Calculated properties

Q: What does r²SCAN+D3(BJ) give for MoF6 (Im-3m) (at 6 GPa) (remark: doubtful)?
A: The m_e* is 4.61 m₀.

Task: estimate the DFT (r2SCAN) result for Pb4CuSe2Te3 (I4mm, No. 107).
Answer: mean atomic volume 30.1 Å^3/atom

Task: estimate the PET-OMat-S (machine-learned potential) result for Bi4SnS4 (C2/m, No. 12).
Answer: G_VRH 11.51 GPa, Hill Young's modulus E_H 30.37 GPa, ν_VRH 0.319, longitudinal sound velocity v_l (polycrystalline) 2.595 km s⁻¹, v_t (polycrystal) 1.338 km s⁻¹ and Debye temperature derived from elastic moduli 141.9 K

Q: What does DFT (r2SCAN) give for Hg4Ag5 (I4/mmm) (on the lattice of Au4Ag5)?
A: The average nearest-neighbor distance is 2.844 Å and the mean distance between the mercury site and the 12 closest atoms is 2.936 Å.

Task: estimate the PET-OMat-S (machine-learned potential) result for Cd5SSe3Te (R3m, No. 160).
Answer: mean atomic volume 24.1 Å^3/atom

Q: What does DFT (r2SCAN) give for Cd2Sn2SiO8 (C2/m, No. 12) (pressurized to 2.5 GPa)?
A: The longest Sn–neighbour distance in the first coordination sphere is 2.271 Å and the volume change is -2.451 %.

Q: What does DFT (PBEsol) give for ZnBe2S2Se (C222, No. 21)?
A: The total (electronic + ionic) dielectric constant is 13.2.

Task: estimate the DFT (LDA) result for MnAg3Se4 (I-42m, No. 121) (treated as non-magnetic) (remark: doubtful: it includes the strain energy of another functional's geometry).
Answer: energy relative to the FM-initialized state 273.7 meV per Mn atom